CsPbBiCl6 (space group P312, #149) was studied in r²SCAN+rVV10, where its density-of-states mass of conduction electrons equals 0.92 m_e, its effective density of states in the conduction band at 300 K equals 2.2e+19 cm⁻³, its energy separation between the two lowest conduction bands equals 0.57 eV, its hole mass equals 19 m_e, its m*_DOS,h equals 18 m_e and its effective density of states for holes at T = 300 K equals 1.9e+21 cm⁻³.
Within r²SCAN+U, Ni3OF5 (space group Amm2, #38) is found to have a density-of-states mass of conduction electrons of 12 m_e, an effective density of states in the conduction band at 300 K of 1.1e+21 cm⁻³, an energy offset of the next same-spin conduction band of 0.16 eV, a hole mass of 2.1 m_e, a m*_DOS,h of 3.2 m_e and an effective density of states for holes at T = 300 K of 1.5e+20 cm⁻³.
Within r²SCAN, CsK2PuO5 (space group Immm, #71) is found to have a density-of-states mass of conduction electrons of 14 m_e, an effective density of states in the conduction band at 300 K of 1.3e+21 cm⁻³, an energy offset of the next same-spin conduction band of 0.00 eV, a hole mass of 4.7 m_e, a m*_DOS,h of 4.6 m_e and an effective density of states for holes at T = 300 K of 2.5e+20 cm⁻³.
SrZnF5 (space group C2/c, #15) was studied in r²SCAN, where its density-of-states mass of conduction electrons equals 16 m_e, its effective density of states in the conduction band at 300 K equals 1.7e+21 cm⁻³, its energy offset of the next same-spin conduction band equals 0.00 eV, its hole mass equals 4.7 m_e, its m*_DOS,h equals 11 m_e and its effective density of states for holes at T = 300 K equals 8.5e+20 cm⁻³.